Computed values

PBEsol predicts that hexagonal VCoGe (space group P6₃/mmc) has a lowest optical phonon at the zone centre (negative if imaginary) of 94.84 cm⁻¹.
r²SCAN predicts that rhombohedral SrAg₂Ga (space group R-3m) has a lowest optical phonon at the zone centre (negative if imaginary) of 43.57 cm⁻¹.
PBEsol gives hexagonal RbAuS (space group P-6m2) a lowest optical phonon at the zone centre (negative if imaginary) of 65.91 cm⁻¹.
PBEsol gives hexagonal ordered CsAgSe₀.₅Te₀.₅ (space group P-6m2) a lowest optical phonon at the zone centre (negative if imaginary) of 36.79 cm⁻¹.